formula	system	theory	remark	desorption energy of the etching product [eV]
(001)-oriented SnF₄ surface	reaction Sn(CH3COO)* + 3 F* → Sn vacancy + SnF3(CH3COO)(g) at a top Sn atom (originally bonded to 6 F), simulation cell with a 1.65 nm² cross-section parallel to the surface	rev-vdW-DF2//r²SCAN+rVV10	not checked against measurements	3.31
alpha-AlF₃(112̄0)	reaction Al(HCOO)* + 2 F* → Al vacancy + AlF2(HCOO)(g) at a top Al atom (originally bonded to 5 F), simulation cell with a 1.39 nm² cross-section parallel to the surface	RPBE//r²SCAN+rVV10	not checked against measurements	2.40
HfF4(100)	reaction Hf(THF)2* + 4 F* → Hf vacancy + HfF4(THF)2(g) at a top Hf atom (originally bonded to 6 F), 1.52 nm² cell	rev-vdW-DF2//r²SCAN+rVV10	not checked against measurements	3.25
GaF₃(011̄2) with one added GaF₃ unit	reaction Ga(C2H5)2* + F* → GaF(C2H5)2(g) at the added Ga atom (originally bonded to 6 F), simulation cell with a 2.01 nm² cross-section parallel to the surface	ωB97M-V//r²SCAN+rVV10	not checked against measurements	2.76
(101̄4)-oriented MnCl₂ surface	reaction Mn(PEt3)* + 2 Cl* → Mn vacancy + MnCl2(PEt3)(g) at a top Mn atom (originally bonded to 5 Cl), simulation cell with a 1.58 nm² cross-section parallel to the surface	RPBE//r²SCAN+rVV10	not checked against measurements	0.61
(110)-oriented CuCl surface	reaction Cu(Me2amd)* → Cu vacancy + Cu(Me2amd)(g) (Me2amd = N,N'-dimethylacetamidinate) at a top Cu atom (originally bonded to 3 Cl), simulation cell with a 1.60 nm² cross-section parallel to the surface	RPBE//r²SCAN+rVV10	not checked against measurements; the whole slab distorted, so it may not be the real surface	1.74
β-PbF₂ (111) surface	reaction Pb(Me2amd)2* → Pb vacancy + Pb(Me2amd)2(g) (Me2amd = N,N'-dimethylacetamidinate) at a top Pb atom (originally bonded to 7 F), simulation cell with a 1.35 nm² cross-section parallel to the surface	rev-vdW-DF2//r²SCAN+rVV10	not checked against measurements; may include a rearrangement of the surface; the vacancy's form may be peculiar to r2SCAN+rVV10	1.90
(001)-oriented CuCl₂ surface	reaction Cu(dmae)* + Cl* → Cu vacancy + CuCl(dmae)(g) (dmae = 2-dimethylaminoethoxide) at a top Cu atom (originally bonded to 4 Cl), simulation cell with a 1.67 nm² cross-section parallel to the surface	r²SCAN+rVV10	not checked against measurements; a lower magnetic state may exist	3.14
CoCl₂(101̄4) with one added CoCl₂ unit	reaction Co(CO)2* + 2 Cl* → CoCl2(CO)2(g) at the added Co atom (originally bonded to 4 Cl), simulation cell with a 1.49 nm² cross-section parallel to the surface	ωB97M-V//r²SCAN+rVV10	not checked against measurements; another spin state is close in energy	1.60
clean (010) facet of β-Ga₂O₃	reaction GaCl3(THF)* + 3 H* (on O) → Ga vacancy holding 3 H + GaCl3(THF)(g) at a top Ga atom (originally bonded to 3 O), simulation cell with a 1.37 nm² cross-section parallel to the surface	HSE06-D3(BJ)//r²SCAN+rVV10	not checked against measurements; a state may be metastable; the surface is metastable, as it has a lower form	3.09